Calculated properties

When monoclinic ordered YTa$_{0.5}$Nb$_{0.5}$Se$_{4}$ (space group C2) is calculated with AM05, the computed VBM–CBM gap is 0.00 eV.
We ran PBEsol on tetragonal Pt$_{4}$Pd$_{4}$Zn(110) surface (space group I4/mmm) (17.4-Å-thick slab) and found that its surface energy per unit area is 1.96 J m-2.